Simulation summary

Formula  Space group  Case  Theory  Remark  Surface energy σ [J/m2]
Sc2Hf3N4  P-3m1  (10-11) surface, 5.4 Å film  PBEsol  -  2.40
Au2In6Sn  P-3m1  (10-10) facet, 4.0 Å slab  SevenNet-0 (machine-learned potential)  -  0.42
Nb2CoSi2  C2/m  (001) facet, 15.9 Å slab  r2SCAN  -  2.43
Zr4SiC2P  P-6m2  (11-20) facet, 5.0 Å slab  HSE06  doubtful: it includes the strain energy of another functional's geometry  2.21
InGaBi2  I-42d  (110) facet, 9.2 Å slab  PBEsol  -  0.36
K2SnBr4  C2/m  (001) facet, 15.7 Å slab  LDA  doubtful: it includes the strain energy of another functional's geometry  0.16
Ta2Nb5Co6  R-3m  (10-11) facet, 8.4 Å slab  HSE06  doubtful: it includes the strain energy of another functional's geometry  3.09
Ga2Sn2Bi  P4/mbm  (100) surface, 12.8 Å film  r2SCAN+SOC  doubtful: it includes the strain energy of another functional's geometry  0.38
Mn2FeCo  R3m  (11-20) surface, 3.6 Å film  r2SCAN  -  2.03
RuIr2Cu2Al4  I-4m2  (100) facet, 6.1 Å slab  HSE12s  doubtful: it includes the strain energy of another functional's geometry  0.44
AlB2-type ZrB2  P6/mmm  (10-11) surface, 6.5 Å film  r2SCAN+SOC  -  2.92
MgAu8Ga2  C2/m  (110) surface, 7.7 Å film  PET-OMat-S (machine-learned potential)  -  0.77
CsIBr2 (cesium dibromoiodide)  R-3m  (10-10) facet, 7.4 Å slab  SevenNet-l3i5 (machine-learned potential)  -  0.04
Zr2Ni2Ag  P4/mbm  (101) facet, 8.9 Å slab  r2SCAN+rVV10  -  2.25
NiAu4Zn3  P4/mmm  (110) facet, 11.1 Å slab  AM05  doubtful: it includes the strain energy of another functional's geometry  1.38
TaMo  C2/m  (100) facet, 7.9 Å slab  r2SCAN  -  3.13
AgAlSe2 (silver aluminium selenide)  P4_2/m  (101) facet, 12.9 Å slab  HSEsol  doubtful: it includes the strain energy of another functional's geometry  0.35
ScV2  I4/mmm  (110) facet, 9.0 Å slab  MS1  doubtful: it includes the strain energy of another functional's geometry  2.07
YCu2As2  P-3m1  (11-20) facet, 8.1 Å slab  N12  doubtful: it includes the strain energy of another functional's geometry  0.85
YNiSiN  P4/nmm  (100) facet, 7.2 Å slab  PBEsol  -  1.87
Pd6SnTe2  I4mm  (100) facet, 6.0 Å slab  r2SCAN  -  0.96
Ta2N  P-31m  (11-20) surface, 7.9 Å film  PBEsol  -  3.48
Hf5NbFe4  P4/mmm  (110) surface, 6.6 Å film  PBEsol  -  2.35
Pt2Cu3Al2  R3m  (11-20) facet, 5.5 Å slab  PBEsol  -  1.68
YNi2Zn  Pmma  (001) facet, 19.6 Å slab  HSE06  doubtful: it includes the strain energy of another functional's geometry  0.90
ScGeO  P4/nmm  (100) surface, 5.5 Å film  HSE06  doubtful: it includes the strain energy of another functional's geometry  1.11
SrPt2SnAs  P2_1/m  (010) facet, 8.9 Å slab  LDA  doubtful: it includes the strain energy of another functional's geometry  1.00
InAlSe2  P-1  (100) facet, 14.8 Å slab  r2SCAN  doubtful: it includes the strain energy of another functional's geometry  0.48
CaIrIn4  Pmma  (001) facet, 7.4 Å slab  r2SCAN+SOC  doubtful: it includes the strain energy of another functional's geometry  0.94
VB3  C2/m  (001) facet, 16.5 Å slab  HSE06  doubtful: it includes the strain energy of another functional's geometry  3.96
Cd5S3SeTe  Imm2  (010) facet, 8.5 Å slab  PBEsol  -  0.34
NbCoSi  P4/nmm  (001) surface, 12.3 Å film  vdW-DF-cx  doubtful: it includes the strain energy of another functional's geometry  2.78